Calculated properties

crystal & case & functional & d_min(Rh_ads-Rh_surf) [Å] & shortest C–Rh bond length between adsorbate and surface [Å] & longest Rh-C bond length in the adsorbate [Å] & longest C-O bond length in the adsorbate [Å] & longest Rh-O bond length in the adsorbate [Å] & longest C-C bond length in the adsorbate [Å] \\
\hline
Rh(hfac)(CO)2 adsorbed on Rh(211) precovered with 5.6 O per nm² & 1.78 nm² cell, hfac: hexafluoroacetylacetonate & rev-vdW-DF2 & 2.63 & 1.97 & 2.06 & 1.27 & 2.14 & 1.55 \\